## ordered TaBr<sub>2.5</sub>Cl<sub>1.5</sub> in Cm, neutral Li<sub>i</sub> defect, 30-atom host supercell, chemical potentials taken from the elemental phases
optB88-vdW results
remark: doubtful: it includes the strain energy of another functional's geometry
energy of formation: -2.12 eV

## zinc indium aluminum oxide (Zn<sub>3</sub>InAlO<sub>6</sub>) in R3m, neutral V<sub>O</sub> defect (site 4 of 6), 33-atom host supercell, chemical potentials taken from the elemental phases
DFT-r2SCAN results
energy of formation: 6.61 eV